First-principles data

formula  case  theory  height of its centre of mass above the sheet's mid-plane [Å]  lateral COM distance from the defect centre [angstrom]  acute angle between the line from the molecule's O to its C and the sheet's normal [degrees]  net charge of the molecule from Bader analysis [e]  shortest O(molecule)–H(sheet) distance [angstrom]  shortest C(molecule)–H(sheet) distance [angstrom]
one CO molecule on suspended single-layer hexagonal BN containing an 16-atom vacancy of four rings fused as in pyrene, with 10 edge atoms each passivated by a single H  the relaxed defect's two sides differ, and one is called the upper, at the transition state for passing through  r2SCAN+rVV10  0.31  0.79  33  0.00  2.55  2.78